Computed values

With DFT (r2SCAN), we obtain for CsLuS2 [No. 166] an E_form of -2.1 eV atom⁻¹.